compound & space group & case & method & remark & highest-frequency Γ mode without LO–TO splitting [1/cm] \\
\hline
ordered AlTe0.5Se0.5 & - & freestanding sheet & LDA & without LO-TO splitting & 450 \\
Al3Sb2As & I-4m2 & - & optB88-vdW & without LO-TO splitting & 347 \\